Calculated properties

Crystal & Space group & System & Method & Remark & Result \\
\hline
near-interface V_O, SiO2 on the polar faces of GaN & - & 5.5 Å into the amorphous SiO2 from interface 2, the N face, (000-1), of GaN against SiO2, total charge 0, reaction: Si-Si + H2 → Si-H + H-Si & r2SCAN meta-GGA & one path at one site in one model; may include a change elsewhere in the stack; not checked against measurements & formation energy of the initial state from the neutral site and gas-phase H2 -0.07 eV; TS energy referenced to the separated reactants, neutral site and gas-phase H2 1.80 eV; relative energy of the final state (zero: separated neutral site and H2 gas molecule) -1.42 eV \\
indium zinc oxide (amorphous, 2 In per 1 Zn) & - & O atom (bonded to 2 In and 2 Zn; 3.45 Å from the defect) at interstitial H (charge +1; as a hydroxyl; nearest metals In at 2.7 Å, In at 2.8 Å, Zn at 2.8 Å, In at 2.9 Å and In at 3.1 Å) & r2SCAN meta-GGA & not checked against measurements; a learned potential made the glass; without the cell's charged background, about 0.2 eV higher per unit of positive charge; with the core hole its sign may differ & initial-state O 1s binding energy relative to the average for oxygen in the defect-free film 0.47 eV; O 1s binding energy shift in the initial-state approximation, relative to the same atom without the defect 0.01 eV \\
(0001) face of wurtzite-structure ZnO after hydroxylation, carrying 5.6 OH bridges per nm² & - & surface Zn atom (bonded to 3 O, and to N of the adsorbate; 1.2 Å below the adsorbate-free surface's top heavy atom) beside intact adsorbed NH3, surface concentration Γ = 0.92 nm⁻² & HSE06 ΔSCF on r2SCAN+rVV10 geometries & the slab has an unscreened polarization field; the slab's own field lowers the top's lines by roughly 0.2 eV against the substrate's; a bond of the surface opens & Zn 2p3/2 BE shift from the substrate signal 0.50 eV \\
the reaction Ru(CH2CHCHCH2)(PhEt)* → Ru(cyclo[C(CHCH3)CHCHCHCHCH])(CH2CHCHCH2)* + H* on Ru(0001) precovered with 7.5 O per nm² & - & 1.59 nm² cell, PhEt: ethylbenzene & harmonic transition-state theory on optB88-vdW//rev-vdW-DF2 & the same calculation in rev-vdW-DF2 missed its lab check on clean surfaces' barriers; an adsorbate's ring lies on the surface, and has nearly left its metal; an adsorbed state may be short-lived; may be too fast, as any rise to the separated fragments isn't counted & log10(kf/s⁻¹) at 200 °C 9.3; log10(kf/s⁻¹) at 300 °C 9.9; log10(kf/s⁻¹) at 400 °C 10.3 \\
protolytic elimination of HCl from WO(NH2)2Cl2 + NH3 to form WO(NH2)3Cl in the gas phase & - & - & ωB97X-D3(BJ) & - & entropy of reaction at 298 K and 1 bar -14.0 J/(mol K); ΔZPE_rxn -9.4 kJ mol⁻¹ \\
amorphous SiO2 with Si-CH3 at a density of 4.1 nm⁻² & - & one impact of a neutral 25 eV H atom, incident along the normal, aimed at a point 0.1 Å from the highest Si atom, on a line that passes 1.28 Å from H 1.7 Å above the top and 1.40 Å from C 0.8 Å above the top, slab at 0 K, at the moment of the greatest force on the projectile & PBEsol on r2SCAN geometries & not checked against measurements; the pseudopotentials make the closest collision's repulsion too low; one trajectory, not a mean; a learned potential made the glass & potential energy U, with U = 0 for the slab at rest and the projectile infinitely far away 23.27 eV \\
second transition state for cleavage of the Si–Ge bond in the SiGe cluster model Si(GeH3)(OH)F-GeH3 by OH⁻ in water & - & 3 further explicit waters, etchant at 1 mol/L, associative path; at this point: Si-Ge breaks & B3LYP-D4/C-PCM & - & Si–Ge distance to the leaving group 3.170 angstrom; imaginary frequency magnitude 51 1/cm \\
intermediate 1 in the scission of the Si-O bond of SiO2 (cluster model Si(OH)2F-OSiH3) by H3PO4 in an aqueous medium & - & 6 further explicit waters, etchant at 1 mol/L, associative path; at this point: adduct & ωB97M-V/SMD//B3LYP-D4 & - & Si–O(leaving group) Wiberg bond index 0.69; IAO net charge q(Si) of the central atom 1.91 e; IAO charge q(O) of the leaving atom -1.02 e \\
GaP (F-43m) with a substitutional sulfur concentration of 1.5×10²¹ cm⁻³ (6.25% of the phosphorus sublattice) & - & periodic neutral impurities, r2SCAN lattice of the undoped host, spin-orbit coupling neglected & TASK on r2SCAN geometries & the same calculation in HSE06 missed its lab check & optical effective mass for the same electron doping modeled by a rigid Fermi-level shift in the undoped host 0.399 m₀; rigid-band unscreened plasma energy of the pristine host at equal electron density 2.31 eV \\
Ca,Ta-codoped polar orthorhombic Hf0.5Zr0.5O2 (Pca2₁) with 3.12% Ca and 6.25% Ta on the cation sites & - & fully relaxed, single Zr15Hf14Ta2CaO64 SQS & HSE06 hybrid DFT & not checked against measurements & one third of the trace of the optical dielectric tensor 4.57 \\
bromellite (BeO) & - & H atom occupying an O lattice site, charge state -1, H relaxed off-center, resembling an interstitial–vacancy pair & PBEsol (partly with r2SCAN force constants) + T-matrix & not checked against measurements; the defect's scattering is probably a little low; a charged defect's resonance can depend on the cell's size & first (lowest) phonon-scattering resonance frequency, from phase shifts, whether sharp or broad 8.1 THz \\
a-HfO2-coated a-InGaZn4O7 & - & O atom (bonded to 1 Ga at 1.95 Å, 1 Zn at 2.09 Å and 2 Hf at 2.24 to 2.27 Å; 2.8 Å from the defect's centre; 0.3 Å into the amorphous HfO2 from the interface) at a Zn vacancy with added H (charge +2; spin moment 1 μB; 2.5 Å into the amorphous InGaZn4O7 from the interface) in a stack & r2SCAN ΔSCF on HSE06 geometries & atoms' shifts narrowly missed their lab check; one small model of the interface; the mean of any spin-split line; includes a wider rearrangement of the stack; atoms move off their sites; the passivant doesn't stay bonded at the defect & EB(O 1s, with defect) − EB(O 1s, same atom without defect) 0.67 eV \\
first transition state in the aqueous cleavage of the Ga-O bond of Ga(OH)2(H2O)-OSi(OH)3 (a cluster model of a silicate of Ga) by H2O2 (keeping its O-O bond) & - & 3 further explicit waters, etchant at 1 mol/L, a path on which the metal first binds the new group; at this point: Ga-O forms & B3LYP-D4/C-PCM & - & Ga–O distance to the leaving group 1.857 angstrom; imaginary frequency magnitude 57 1/cm; r(Ga–O, forming) 2.847 angstrom; angle between the forming bond and the leaving-group bond 76 degrees \\
Al4Sb3As & P-43m & interstitial Si, an ordered alloy & r2SCAN+rVV10 with HSE06 band edges & a lower state may be missing & most positive thermodynamically stable charge state 2 e; lower end of the stable charge-state range 0.00 e \\
P21/c monoclinic phase of HfO2 with Pr dopants at 12.5% of cation sites and charge-neutralizing O vacancies at 3.12% of sites & - & fully relaxed, single Hf28Pr4O62 SQS & r2SCAN+rVV10 & not checked against measurements; the polar phase is strongly distorted & energy relative to the polar orthorhombic Pca2_1 phase -8.8 meV per formula unit \\
gas-phase dissociative electron attachment e⁻ + YPhCl2 → YPhCl + Cl⁻ & - & - & r2SCAN-D4//ωB97X-D3(BJ) & not checked against measurements & thermochemical threshold at 0 K 1.78 eV \\
monoclinic HfO2 & P21/c & N on O's site next to Sn on Hf's site, charge 0, spin 1/2, on the O site with 3 Hf at a mean 2.08 Å, about C1 symmetry, nucleus: O with 4 Hf at 2.14 to 2.25 Å, 3.0 Å from the atom with the most spin & r2SCAN on HSE06 geometries & this charge is never the stable one & ¹⁷O NQCC -0.79 MHz; Voronoi atomic spin population ρ 0.014 electrons \\
a-In–Ga–Zn–O with cation ratio In:Ga:Zn = 2:3:1 & - & O atom (bonded to 1 In and 2 Ga; to 2 In and 2 Ga without the defect; 3.76 Å from the defect) at an O vacancy (charge +2; the missing O was bonded to 1 In and 2 Ga; nearest metals In at 2.0 Å, Ga at 2.3 Å, Ga at 2.5 Å, Ga at 3.5 Å and Ga at 3.7 Å) & LAK on r2SCAN geometries & such values missed their lab check; a learned potential made the glass; includes a lasting rearrangement of the glass & electric quadrupole coupling constant C_Q of the O-17 nucleus 4.06 MHz \\
gaseous triazole & - & name: 1,2,4-triazole & G0W0@ωB97X-D3(BJ)//ωB97X-D3(BJ) & - & electron binding energy of occupied level 7, numbered downward from the highest with degenerate levels taken together 16.3 eV; electron binding energy of occupied level 8, numbered downward from the highest with degenerate levels taken together 19.1 eV \\
bare Pt(111) & - & C atom (in CO; bonded to O, and to Pt of the surface) of reacted Mo(CO)6 (split into C5MoO5 (on Pt) and CO (on Pt)), coverage 0.94 per nm² & r2SCAN+rVV10 & other products may be lower & r(C-O) 1.14 angstrom; r(C_ads–Pt_surf) 1.84 angstrom; height h above the top non-H atom of the adsorbate-free slab 2.0 angstrom \\
cubic ZnSe & - & N atom occupying a Se lattice site, -1 charge state, 1 × 10²⁰ defects per cm³, excluding phonon scattering by free carriers & PBEsol (partly with r2SCAN force constants) + T-matrix and Boltzmann transport & the same calculation in r2SCAN missed its lab check on dopants that give free carriers; the defect's scattering is probably a little low & mean phonon-defect scattering rate at 0.5 THz (force-constant perturbation only) 0.020 ns⁻¹; mean phonon-defect scattering rate at 1 THz (force-constant perturbation only) 0.57 ns⁻¹; mean phonon-defect scattering rate at 1.5 THz (force-constant perturbation only) 6.8 ns⁻¹; mean phonon-defect scattering rate at 2 THz (force-constant perturbation only) 44 ns⁻¹; mean phonon-defect scattering rate at 3 THz (force-constant perturbation only) 100 ns⁻¹ \\
isolated Mo adatom on Ta(110) with 25% Mn in the top layer & - & - & r2SCAN+rVV10 & not checked against measurements; the clean slab's structure differs between functionals; the added element's arrangement is assumed & surface migration energy by the hopping mechanism, easiest direction 1.292 eV; adatom–surface atom exchange barrier, Eex 0.814 eV \\
rutile GeO2 & No. 136 & Cu atom occupying a Ge lattice site, charge -2, spin 1/2, about C2h symmetry, nucleus: O with 3 Ge at 1.87 to 1.90 Å, 4.44 Å from the atom with the most spin, mean of 4 alike & r2SCAN on HSE06 geometries & - & ¹⁷O NQCC 8.02 MHz; Voronoi atomic spin population ρ 0.004 electrons \\
an Al vacancy near the interface of SiO2 on the polar faces of Al0.25Ga0.75N & - & 3.1 Å into the Al0.25Ga0.75N from interface 1, the metal face, (0001), of Al0.25Ga0.75N against SiO2, at a site bonded to 4 N & HSE06 hybrid DFT & one site in one model; includes a wider rearrangement of the stack; not converged with the cell's size; this method missed its lab check & effective correlation energy U (negative for negative-U behavior), charge state -2 0.27 eV \\
a-In–Ga–Zn–O with cation ratio In:Ga:Zn = 1:3:2 & - & O atom (bonded to 1 Ga and 3 Zn; 3.21 Å from the defect) at an O vacancy (charge +2; the missing O was bonded to 1 In, 1 Ga and 2 Zn; nearest metals Ga at 1.9 Å, Zn at 2.3 Å, Zn at 2.3 Å, In at 2.8 Å and Zn at 3.4 Å) & HSE06 on r2SCAN geometries & such values missed their lab check; a learned potential made the glass & electric quadrupole coupling constant C_Q of the O-17 nucleus 3.38 MHz \\
TiN(111)/Hf0.5Zr0.5O2 (orthorhombic)/TiN(111) + 5.6 O/nm² & - & added Mg atom (bonded to 5 O at 2.01 to 2.20 Å; 3.0 Å into the orthorhombic Hf0.5Zr0.5O2 from the electrode's outer plane that the polarization points towards) at Mg on Hf's site (3.0 Å into the orthorhombic Hf0.5Zr0.5O2 from the electrode's outer plane that the polarization points towards) in a stack & r2SCAN ΔSCF & atoms' shifts narrowly missed their lab check; one small model of the interface; the oxide has a head-to-head domain wall; the oxide's binding energies are probably too high & Mg 2p CEBE (zero at EF, scale calibrated to one measured line) 51.59 eV \\
wurtzite GaN & - & S atom occupying a N lattice site neighboring an interstitial F atom, ground-state structure at each charge state q & HSE06 hybrid DFT & not checked against measurements & P_min (q = 0), lowest principal value of the elastic dipole tensor Pij (P > 0 for expansion) 23.2 eV; median of the three elastic dipole tensor eigenvalues for the defect with charge 0 (positive when the crystal tends to expand) 24.3 eV; elastic dipole tensor, max. principal value (q = 0, > 0 for expansion) 26.1 eV \\
intact Si-N bond near the Si3N4/Si interface on the (001) face & - & 1.8 Å into the amorphous Si3N4 from interface 1, total charge 0, reaction: among the atoms of Si-N + H2, a step that breaks H-H and forms Si-H, Si-H and N-H & RPBE & one path at one site in one model; a more direct path may be much lower; not checked against measurements & forward reaction barrier 1.52 eV; backward barrier 0.51 eV \\
a-In–Ga–Zn–O with cation ratio In:Ga:Zn = 3:1:2 & - & Zn atom (bonded to 3 O; 3.61 Å from the defect) at an O vacancy with one H 3.6 Å away (charge -1; as H on metal; the missing O was bonded to 3 In and 1 Ga; the metals nearest to the vacant site are Zn at 1.5 Å, Ga at 1.6 Å, In at 2.5 Å, Zn at 2.8 Å and Zn at 3.5 Å) & HSE06 on r2SCAN geometries & such values missed their lab check; a learned potential made the glass; it may ionize in a larger cell; metals trap two of the electrons, and in HSE06 such forms are almost never as stable as charge +1 & C_Q (e²qQ/h) of ⁶⁷Zn 49.9 MHz \\
bilayer of GaSe-type Ga2SSe (S-Ga-Ga-Se from the bottom) on GaS in AbbA CbbC stacking & - & stacking sequence read from the bottom up, capital letters denote anions, lattice-matched by strain & r2SCAN+rVV10 & not checked against measurements & E − E(AbbA BaaB) 2.48 meV per unit cell; vertical separation between the closest atomic planes of neighboring layers 3.164 angstrom; potential step ΔV (upper minus lower vacuum) 214.9 mV; interlayer shear mode frequency in the rigid-layer approximation 15.5 1/cm; rigid-layer compressional mode frequency 27.3 1/cm; sheet density of electrons donated by the lower layer to the upper layer 0.01 ×10¹² cm⁻² \\
product complex of the gas-phase silylation Sc(Me-amd)3 + SiH4 → Sc(Me-amd)2(SiH3) + HMe-amd & - & singlet; HMe-amd: N,N'-dimethylacetamidine, Me-amd: N,N'-dimethylacetamidinate & PW6B95-D3(BJ)//ωB97X-D3(BJ) & not checked against measurements & enthalpy relative to the separated reactants at 298 K 57.6 kJ mol⁻¹ \\
bare (0001) β-Si3N4 & - & Si atom (in SiH2; bonded to 2 H, and to N and Si of the surface) of reacted Si2H6 (split into SiH2 (on N and Si), H (on Si) and SiH3 (on N and Si)), surface concentration Γ = 0.67 nm⁻² & PBEsol ΔSCF on r2SCAN+rVV10 geometries & not checked against measurements; the surface is metastable, as it has a lower form; other products may be lower & Si 2p3/2 binding energy minus that of Si bonded to 3 H and Si in gaseous Si2H6 -0.38 eV \\